When a (110)-oriented α-SnS surface (Pnma) (d_slab = 9.5 Å) is calculated with DFT (LDA), the calculated energy gap is 0.90 eV. In experiments on bulk SnS (Pnma), the band gap is 1.08 eV (300 K, optical absorption). When a substitutional iodine impurity at the sulfur site (site 4 of 6) in trigonal MgZn5S6 (magnesium zinc sulfide) (P3m1) (1-in-18 replacement) is calculated with DFT (PBE), the cell length a is 3.916 angstrom, the unit cell dimension c is 19.37 angstrom, the mean dopant–neighbour distance over the 4 closest atoms is 2.862 angstrom and the atomic volume change ΔΩ/Ω0 is 3.906 %. We ran WC on a (10-10)-oriented trigonal Au-Cd-Sn compound AuCdSn2 surface (P-3m1) (d_slab = 15.6 Å) and found that its near-Fermi-level density of states (DOS, window half-width ≈ 0.2 eV) is 0.377 states/eV per atom. We ran r2SCAN+D3(BJ) on a two-dimensional (2D) nanosheet of monoclinic NbWSe4 (niobium tungsten selenide) (C2/m) (1L nanosheet) and found that its formation energy is -0.69 eV atom⁻¹.